Ga2GeSe5 (space group Cmcm) / WC / calculated band gap 0.00 eV
MgTiCl6 (space group P3) / DFT-HSE06 / formation energy per atom -1.71 eV/atom
ordered Ba0.5Ca0.5SnO3 (space group P4/mmm) / v2-sregTM / calculated band gap 1.74 eV
TaAlCo3Cu (space group R3m) / PET-OMat-S (machine-learned potential) / formation energy per atom -0.17 eV/atom
HfZr3STe7 (space group P3m1), +0.8% biaxial strain in the (0001) plane / rev-vdW-DF2 / cell volume per atom 29.2 A^3/atom
Rb2BaCd2Se4 (space group C2/m) / PET-OMat-S (machine-learned potential) / cell volume per atom 35.4 A^3/atom
Sr4SbAsBr2 (space group I-4m2) / DFT-PBEsol / formation energy per atom -1.59 eV/atom
ReWS3Se (space group P3m1) / HSE06+D3(BJ) / magnetic moment 0.15 Bohr magnetons per atom